Within r2SCAN+rVV10, InMe3 adsorbed on bare C54-TiSi2(001) (coverage 0.64 per nm², intact) (remark: the thin slab distorts; the surface is metastable, as it has a lower form; at best metastable, as a reacted form is lower in r2SCAN+rVV10) is found to have a deformation energy of the surface of 0.21 eV, an adsorbate deformation energy of 1.23 eV, an interaction energy between the deformed adsorbate and the deformed surface of -3.20 eV and a ΔEc,nl on adsorption (nonlocal dispersion term) of -0.45 eV.